Calculated properties

r2SCAN+rVV10 gives tetragonal CdBi2 (I4/mmm) a width of the energy range where the principal components of Re ε differ in sign of 0.00 eV and an avg. Im ε_inter for λ from 800 to 2500 nm of 34.
r2SCAN predicts that Zr2AlC MAX phase has an elastic constant C11 of 275 GPa, an elastic constant C12 of 65.5 GPa, an elastic constant C13 of 66.3 GPa, an elastic constant C33 of 241 GPa and an elastic constant C44 of 94.2 GPa.
r2SCAN predicts that tetragonal Ag14InBi (P4/mmm) has a σ_abs/V for a small spherical nanoparticle in water at λ = 400–700 nm of 23 μm²/μm³ and a σ_abs/V for a small spherical nanoparticle in water at λ = 700–1350 nm of 2.2 μm²/μm³.
r2SCAN predicts that NiRh5S8 (F-43m) has a mean atomic volume of 16 Å^3/atom.
r2SCAN predicts that orthorhombic ZrNi6Al6 (Immm) has a mean Bader basin volume V_Bader of Zr of 14.6 Å³, a mean Bader basin volume V_Bader of Ni of 17.0 Å³ and a mean Bader basin volume V_Bader of Al of 8.6 Å³.
r2SCAN+U predicts that Rb3FeF6 (Fm-3m) has an electric field gradient Vzz at Fe of 0.00 ×10²¹ V/m², an electric field gradient Vzz at F of 4.81 ×10²¹ V/m² and an electric field gradient asymmetry η at the fluorine nucleus of 0.00.
r2SCAN predicts that hexagonal Sr2CaSi6 (P6/mmm) has a plasma frequency of 5.43 eV, a root-mean-square Fermi velocity of 6.63 ×10⁵ m/s, a ρ0λ product of 11.9 ×10⁻¹⁶ Ω m², a plasma frequency along the direction where it is lowest of 3.12 eV, a largest principal plasma frequency of 6.28 eV and a ρλ product along the best axis of 9.03 ×10⁻¹⁶ Ω m².
r2SCAN+rVV10 gives RbKSnSe2S (P-1) an absolute value of eQV_zz/h at the sulfur nucleus of 26.8 MHz and a highest-frequency S NQR line of 13.4 MHz.